Calculated properties

With r2SCAN, we obtain for YPd₁₅Bi₄ (space group P4/mmm) a 450 nm reflectance of 60 %, a 550 nm reflectance of 63 %, a 633 nm reflectance of 65 % and a 650 nm reflectance of 65 %.